With r2SCAN+rVV10, we obtain for a shorted thin-film capacitor of wurtzite-structured Al0.75Y0.25N(0001) with Zr-terminated ZrN(111) as top and bottom electrodes (8 cation planes thick, ordered alloy with zigzag chains of the rarer cation, rock-salt ZrN strained to fit the film, abrupt single-domain model, at the interface that the polarization points away from) (remark: not checked against measurements) a vertical distance between the outermost film cations and the electrode's surface plane of 2.38 Å, a buckling Δz of the first electrode plane of 0.02 Å, an areal Bader charge density of the nearer half of the electrode of 7.13 e/nm², an average atoms-in-molecules (AIM) charge q(N) of the film's outermost nitrogen of -2.27 e and a greatest out-of-plane protrusion of the film's N atoms past its interfacial cation layer of 0.79 Å.

Calculations on near-surface B out-diffusion in Ru(10-11) (1.5 B atoms/nm², from its most stable site 2.15 to 4.3 Å deep to that up to 2.15 Å deep) with RPBE + harmonic transition-state theory on rescaled rev-vdW-DF2 geometries and vibrations (remark: not checked against measurements) yield a log10 k (k in s⁻¹) at 200 °C of -3.8, a log10 k (k in s⁻¹) at 300 °C of -0.9 and a log10 k (k in s⁻¹) at 400 °C of 1.2.

With r2SCAN+rVV10, we obtain for the band of the Ge-H stretch of GeH bonded to Ge and two Si (one mode per cell) at the reacting site after the step O-H* + SiMe3(NMe2) → O-SiMe3* + HNMe2 on Si0.5Ge0.5(100), dimers OH-terminated on Si and H-terminated on Ge, alternating sides along the row (1.2 nm² cell) (remark: one random arrangement of the alloy; the product may have lower forms) an average length of the stretching bonds of 1.542 Å and a longitudinal interatomic force constant (Cartesian IFC) of the bond of 14.8 eV/Å².

With rev-vdW-DF2, we obtain for the band of the Mo-O stretch of O bonded to Mo (one mode per cell) at the reacting site after the step O-H* + O-MoOCl3* → (O)2MoOCl2* + HCl (earlier: MoOCl4 binds at O-H and loses Cl as HCl) on a-SiO2 with 4.1 surface OH sites per nm² (1.5 nm² cell) (remark: not checked against measurements; one small patch, and a learned potential made the glass; the product may have lower forms) an infrared intensity per cell for polarization perpendicular to the surface of 29 km/mol.

Calculations on the Mg-vacancy pair (Mg_Ga–V_As) in zinc-blende AsGa (charge +2, atom: Mg with 3 As at 2.49 Å, part of the defect) with HSE06 ΔSCF on r2SCAN geometries (remark: such values missed their lab check, which had only other elements; one k-point can split like atoms by about 0.3 eV; the frozen core may make Mg's shifts 10 to 20% too large) yield a Mg 2p core-level binding energy shift relative to substitutional Mg on the Ga site in charge state -1 of 1.49 eV.

With harmonic transition-state theory on optB88-vdW//rev-vdW-DF2, we obtain for the elementary step CH3CH2OH* ⟶ CH3CH2O* + H* on an Ir(111) surface precovered with hexafluoroacetylacetonate at 1.9 nm⁻² (1.61 nm² cell, hfac: hexafluoroacetylacetonate) (remark: the same calculation in rev-vdW-DF2 missed its lab check on clean surfaces' barriers) a decadic logarithm of the forward rate coefficient in s⁻¹ at 200 °C of 3.9, a decadic logarithm of the forward rate coefficient in s⁻¹ at 300 °C of 5.6, a decadic logarithm of the forward rate coefficient in s⁻¹ at 400 °C of 6.7 and a log10 k_b (s⁻¹ per site, unit coverages) at 300 °C of 9.4.

With harmonic transition-state theory on rev-vdW-DF2, we obtain for Mo(N(CH3)2)4* dissociation to Mo(CH3NCH2)(N(CH3)2)3* + H* on the Mo(110) slab with a pre-existing Al adlayer of 14.3 atoms per nm² (1.75 nm² cell) (remark: this method missed its lab check on clean surfaces' barriers; the barrier may be too high, as the path starts above the reactants' lowest state; may be too fast, as any rise to the separated fragments isn't counted) a decadic logarithm of the forward rate coefficient in s⁻¹ at 200 °C of 4.6, a decadic logarithm of the forward rate coefficient in s⁻¹ at 300 °C of 6.0, a decadic logarithm of the forward rate coefficient in s⁻¹ at 400 °C of 7.0 and a log10 of the reactive sticking coefficient at 300 °C of -3.2.

Calculations on a Ga atom (neighbours O at 1.80, 1.83 and 1.85 Å; H at 1.65 Å; nearest metal Ga at 2.84 Å; 1.65 Å from the defect) at an O vacancy holding one H (charge 0; as H on metal; the missing O was bonded to 2 Ga and 1 Zn; nearest metals Zn at 1.7 Å, Ga at 1.9 Å, Ga at 1.9 Å, Ga at 3.1 Å and Zn at 3.3 Å) in amorphous indium gallium zinc oxide with an atomic ratio of In:Ga:Zn = 1:2:1 with r²SCAN (remark: not checked against measurements; a learned potential made the glass; it may ionize in a larger cell; this method's Ga and In couplings were 30 to 70% too small in two measured radicals; the isotropic part lacks core polarization; this form is never the stable one in HSE06) yield an isotropic average Tr(A)/3 of the ⁶⁹Ga hyperfine tensor of 458 MHz, a principal ⁶⁹Ga hyperfine coupling constant of smallest magnitude of 432 MHz, a ⁶⁹Ga HFC tensor principal value of intermediate magnitude of 433 MHz and a ⁶⁹Ga hyperfine principal value (largest in magnitude) of 509 MHz.

Calculations on the recoil ejection of O from the surface of reconstructed F-terminated a-Al2O3 surface (kick along the outward normal to the O atom, which has 3 O-Al bonds to the surface and lies 1.41 Å below the highest atom, 1.11 nm² cell at 0 K, one trajectory after a recoil of 12.66 eV) with r2SCAN molecular dynamics (remark: a learned potential made the glass) yield an atomic-sphere magnetic moment of the O at t = 4.42 fs of 0.00 Bohr magnetons, an atomic-sphere magnetic moment of the O at t = 9.28 fs of 0.00 Bohr magnetons, an atomic-sphere magnetic moment of the O at t = 14.21 fs of 0.00 Bohr magnetons, an atomic-sphere magnetic moment of the O at t = 22.33 fs of 1.17 Bohr magnetons, an atomic-sphere magnetic moment of the O at t = 32.73 fs of 1.33 Bohr magnetons and an atomic-sphere magnetic moment of the O at t = 44.97 fs of 1.43 Bohr magnetons.

Calculations on an added La atom in a-ZrSiO4 (charge +2, Fermi level at mid-gap, mean over cells' lowest sites) with r²SCAN (remark: not checked against measurements; a learned potential made the glass; charge or spin leaves the guest in some cells) yield an incorporation energy with respect to bulk La of -5.00 eV and an E_sol vs. isolated La atom of -8.93 eV.

With RPBE, we obtain for vacancy-mediated B diffusion on the C sublattice in rock-salt CTa [Fm-3m] (path: the lowest for long-range travel) (remark: not checked against measurements) an activation energy for migration of 4.01 eV.

With HSE, we obtain for the Li-W pair (Li_Zn–W_In) in GaInO4Zn [P2/m] (Ga and Zn ordered in rows, charge +1, spin 1/2, on the In site with 6 O at a mean 2.19 Å, about C1 symmetry, nucleus: W with 6 O at 1.85 to 2.08 Å, part of the defect and with the most spin) (remark: transition-metal guests' couplings missed their lab check; sensitive to the k-mesh; much of the isotropic part may be the PAW potential's error; the PAW potential made test molecules' isotropic parts too large; the orbital term is left out, and may be large; the isotropic part lacks core polarization; in a test radical the isotropic part was over 25% off the all-electron value) a tungsten-183 principal hyperfine parameter of least magnitude of -51.5 MHz, a tungsten-183 principal hyperfine parameter (middle by magnitude) of -61.1 MHz and an A(¹⁸³W) principal value (largest in magnitude) of -157 MHz.

With r²SCAN, we obtain for an In atom (bonded to 6 O; 3.92 Å from the defect) at two interstitial H from a split H2 (charge 0; as one H on metal and a hydroxyl; the metals nearest to either H are In at 1.8 Å, Ga at 2.3 Å, In at 2.7 Å, In at 2.7 Å and In at 2.8 Å) in amorphous In-Ga oxide (In:Ga = 1:1) (remark: such values missed their lab check, which had only other elements; a learned potential made the glass) a ¹¹⁵In quadrupolar coupling constant C_Q of -462 MHz and an electric field gradient asymmetry parameter of 0.07.

With r2SCAN+rVV10, we obtain for a free-standing (0001) film of 6 cation layers cut from wurtzite (P63mc) ZnO (2×2 cell, with 2 × (OH⁻ added on the positive face and H⁺ added on the negative face) per 36 Å² cell) (remark: not checked against measurements) an interlayer separation Δz between cation planes 1 and 2 (plane 1 at the positive polar surface) of 2.623 Å, an interlayer separation Δz between cation planes 2 and 3 (plane 1 at the positive polar surface) of 2.604 Å, an interlayer separation Δz between cation planes 3 and 4 (plane 1 at the positive polar surface) of 2.609 Å, an interlayer separation Δz between cation planes 4 and 5 (plane 1 at the positive polar surface) of 2.609 Å and an interlayer separation Δz between cation planes 5 and 6 (plane 1 at the positive polar surface) of 2.615 Å.

With r2SCAN+rVV10, we obtain for the reaction NH2* + MeOH → OMe* + NH3 (surface group's replacement) on amorphous Si2N2O with 1.7 NH2, 3.4 OH and 3.4 NH per nm² (1.18 nm² cell) (remark: one patch of a glass that a learned potential made) a vacuum-referenced highest occupied level of the unreacted slab of -5.58 eV and a pre-reaction slab LUMO (vs. vacuum) of -1.15 eV.

With r2SCAN+rVV10//rev-vdW-DF2, we obtain for the reaction Co(tmeda)Cl2* + Si* → Co(tmeda)Cl* + SiCl* on Co/Si-terminated CoSi2(110) (tmeda: tetramethylethylenediamine) (remark: the same calculation in rev-vdW-DF2 missed its lab check) an E_TS − E_IS, with the reactants adsorbed separately as the initial state of 0.08 eV.

With r2SCAN+rVV10//rev-vdW-DF2, we obtain for the reaction Sc(Me-amd)Cp2* → ScCp2* + Me-amd* on Al/Sc-terminated Al3Sc(111) precovered with 2.0 Me-amd per nm² (2.03 nm² cell, Me-amd: N,N'-dimethylacetamidinate) (remark: the same calculation in rev-vdW-DF2 missed its lab check on clean surfaces' barriers) a forward barrier E_a,fwd, referenced to the adsorbed reactant of 2.73 eV and an apparent activation barrier, referenced to the gas-phase reactant of 1.82 eV.

Calculations on interstitial Si near the interface of Si4O5N2 on Si(001) (0.3 Å into the amorphous Si4O5N2 from interface 1, bonded to 1 N + 3 Si at charge +2, bonded to 1 O + 2 Si at charge -2) with HSE (remark: one site in one model; one charge is only metastable; includes a wider rearrangement of the stack; the defect moves or rebonds away from this site; this method missed its lab check; includes rebonding) yield a mass-weighted displacement ΔQ between charge states 0 and -2 of 14.8 amu^½ Å.

With one-shot HSE06 on r2SCAN+rVV10 orbitals and geometries, we obtain for an isolated slab with 12 metal-atom layers built from bulk antipolar Pbca ZrO2 in the (201) orientation (indexed on a 10.1 × 5.3 × 5.1 Å cell, bare) (remark: not checked against measurements; the k-mesh can miss a band edge) an electron affinity E_vac − E_C (bulk E_C, avg. of both faces) of 1.49 eV.

Calculations on a •In≡As2O dangling bond with an added F, near the Al2O3/InAs(001) interface with In termination (0.5 Å into the InAs from interface 2, the lower cation-terminated (001) face of InAs against Al2O3) with HSE (remark: one site in one model; a nearby site is lower; a lower state of another sort isn't counted; the site was built around H, so may be tight; a lower structure may be missing; the passivant also bonds to other atoms; includes a wider rearrangement of the stack; not checked against measurements) yield a passivation energy referenced to molecular F2 (negative = exothermic, E_F at mid-gap of InAs) of -3.13 eV and a passivation energy ΔE_pass with HF as precursor and 1/2 H2 as by-product (negative = exothermic), E_F at midgap of InAs of -0.22 eV.

Calculations on the elementary step AlCl3* → AlCl2* + Cl* on the Al termination of Al3Ta(110) at 5.7 nm⁻² I precoverage (1.4 nm² cell) with RPBE//rev-vdW-DF2 (remark: any barrier to entering the layer is left out) yield an apparent activation barrier, referenced to the gas-phase reactant of 0.75 eV.

With HSE, we obtain for a Pb-on-Hf substitution in m-HfO2 (charge +1, spin 1/2, about C1 symmetry, nucleus: O with 2 Hf at 2.05 to 2.16 Å and 1 Pb at 2.10 Å, 2.85 Å from the atom with the most spin) a ¹⁷O isotropic hyperfine coupling constant of -3.17 MHz, an anisotropic ¹⁷O hyperfine coupling constant b (A∥ = a + 2b) of -4.30 MHz, a ¹⁷O quadrupole coupling constant of -4.94 MHz, an asymmetry parameter η of 0.42, an atomic spin population (Voronoi partitioning) of 0.021 electrons and a s-projected spin magnetization within the atom's PAW sphere of 0.001 electrons.

With r2SCAN+rVV10, we obtain for the reaction O-H* + Ga(NMe2)3 → O-Ga(NMe2)2* + HNMe2 (first ligand exchange) on hydroxylated rutile SnO2(110) with 4.7 terminal and 4.7 bridging OH groups per nm² (1.29 nm² cell) (remark: not checked against measurements; sensitive to the slab's thickness) a reaction energy from separated reactants to separated products of -0.60 eV, an energy of reaction from isolated reactants to adsorbed products, before any product desorbs of -2.38 eV and a desorption energy E_des (gaseous product) of 1.78 eV.

With HSE, we obtain for Fe on Ga's site next to N on O's site in beta-Ga2O3 [C2/m] (charge +1, spin 5/2, on the Ga site with 6 O at a mean 2.00 Å and the O site with 3 Ga at a mean 1.87 Å, about Cs symmetry, nucleus: Ga with 3 O at 1.83 to 1.86 Å and 1 N at 1.96 Å, 3.39 Å from the atom with the most spin, mean of 2 alike) a ⁶⁹Ga nuclear quadrupole coupling eQV_zz/h of -21.1 MHz, an asymmetry parameter η of 0.87, an atomic spin population (Voronoi partitioning) of 0.004 electrons, a s-projected spin magnetization within the atom's PAW sphere of 0.001 electrons, a p-projected spin magnetization within the atom's PAW sphere of 0.002 electrons and a d-orbital spin population in the atom's PAW sphere of 0.001 electrons.

With LAK on r2SCAN geometries, we obtain for an In atom (bonded to 6 O; to 5 O without the defect; 3.63 Å from the defect) at an O vacancy (charge +2; the missing O was bonded to 5 Zn; nearest metals Zn at 2.0 Å, Zn at 2.1 Å, Zn at 2.1 Å, Zn at 2.5 Å and Zn at 2.5 Å) in indium zinc oxide (amorphous, 1 In per 2 Zn) (remark: such values missed their lab check, which had only other elements; a learned potential made the glass; includes a lasting rearrangement of the glass) a ¹¹⁵In quadrupolar coupling constant C_Q of -103 MHz.

With rev-vdW-DF2, we obtain for Ta(NMe2)5 adsorbed on bare Pt(111) (coverage 0.94 per nm², intact) (remark: partly dissociated, with a bond stretched by over 18%) a shortest adsorbate–surface Ta–Pt distance of 2.70 Å.

Calculations on the transition state of the gas-phase protolysis WH2Cp2 + CH3SH → WH(CH3S)Cp2 + H2 (singlet path) with ωB97X-D3(BJ) yield a forming H–H bond length of 0.80 Å and a forming-bond H-H bond order (Mayer) of 0.73.

With r2SCAN on HSE06 geometries, we obtain for the Fe-S pair (Fe_Ga–S_N) in wurtzite GaN (charge 0, spin 2, about Cs symmetry, nucleus: Ga with 4 N at 1.90 to 1.97 Å, 3.27 Å from the atom with the most spin, mean of 2 alike) (remark: the isotropic part lacks core polarization; in a test radical the isotropic part was over 25% off the all-electron value) a gallium-69 contact hyperfine constant of 10.3 MHz and a Ga-69 dipolar hyperfine constant A_dip (A∥ = A_iso + 2A_dip) of 0.76 MHz.

With LAK on r2SCAN+rVV10 geometries, we obtain for 2H-MoS2:Nb (P63/mmc, [Nb] = 5.8×10²⁰ cm⁻³, 3.12% of Mo sites) (bulk layered crystal, periodic array of neutral dopants, at the undoped r2SCAN+rVV10 lattice, no spin-orbit coupling) (remark: the same calculation in HSE06 missed its lab check) a hole optical mass of 0.854 m_0 and a plasma energy E_p without background dielectric screening of 0.965 eV.

Calculations on the N-Zn pair (N_P–Zn_Ga) in zinc-blende GaP (charge -1) with r²SCAN (remark: such values missed their lab check, which had only other elements; one k-point can split like atoms by about 0.3 eV) yield an initial-state chemical shift of the Ga 2p binding energy with respect to the defect-free host, averaged over 3 atoms located 2.5 Å from the center of the defect of 0.00 eV, an initial-state chemical shift of the P 2p binding energy with respect to the defect-free host, averaged over 3 atoms located 3.0 Å from the center of the defect of -0.64 eV, an initial-state chemical shift of the P 2p binding energy with respect to the defect-free host, averaged over 5 atoms located 3.9 Å from the center of the defect of -0.26 eV, an initial-state chemical shift of the Ga 2p binding energy with respect to the defect-free host, averaged over 5 atoms located 4.1 Å from the center of the defect of -0.41 eV and an initial-state chemical shift of the P 2p binding energy with respect to the defect-free host, averaged over 3 atoms located 4.6 Å from the center of the defect of -0.25 eV.

Calculations on an O vacancy near the Al2O3/In-terminated InP(001) interface (0.7 Å into the amorphous Al2O3 from interface 2, the lower cation-terminated (001) face of InP against Al2O3, at a site bonded to 2 Al + 1 In, Fermi level at the VBM of InP, against O2 molecules) with HISS (remark: one site in one model; a lower structure may be missing; not checked against measurements) yield an E_form(q = +2) of 4.27 eV.

Calculations on the post-reaction complex of the abstraction W(CH3)6 + NH2 → W(CH2)(CH3)5 + NH3 in the gas phase (doublet) with PBE0-D3(BJ)//ωB97X-D3(BJ) (remark: not checked against measurements) yield an enthalpy relative to the separated reactants at 298 K of -76.3 kJ/mol.